DFT results

rVV10 run on C18H14O2Se2 [P-1], -0.75% equibiaxial strain in (010) finished: cell volume per atom = 10.5 Å³/atom
GGA-PBEsol run on Pr2Fe2O3Se2 [I4/mmm], -1.5% equibiaxial strain in (001) finished: cell volume per atom = 15.2 Å³/atom
rev-vdW-DF2 run on PtSeTe [P3m1] finished: cell volume per atom = 22.7 Å³/atom
mBEEF run on ScInTa2O8 [P2] (remark: doubtful) finished: hole eff. mass (directional harmonic avg.) = 2.781 m_0